DFT results

## a-SiCN:H with 39 at.% H (modeled as Si<sub>36</sub>N<sub>22</sub>C<sub>28</sub>H<sub>54</sub>), reaction Si-CH3 + NH3 → Si-NH2 + CH4 of one molecule with one Si-CH3 bond, at one 1.85 Å bond picked for a low product, with the attacked Si bonded to 2 N and 2 C, and the leaving C to 3 H and 1 Si at angles of 108°, 110° and 114° to the bond, at the transition state
r2SCAN+rVV10 results
remark: the glass is a bond-switching model
q<sub>Bader</sub>(attacked Si): 2.96 e
Bader charge on the leaving C atom: -0.42 e
net atomic charge of the molecule's N from Bader analysis: -1.51 e
QTAIM charge of the transferred H atom: 0.45 e